crystal & symmetry & functional & bulk modulus [GPa] \\
\hline
hexagonal ordered FeSn$_{0.5}$Si$_{0.5}$ & P$\bar{6}$m2, no. 187 & MACE-MPA-0 (machine-learned potential) & 126 \\
tetragonal Ni$_8$CoFe$_2$Cr & P4/mmm, no. 123 & MACE-MPA-0 (machine-learned potential) & 204 \\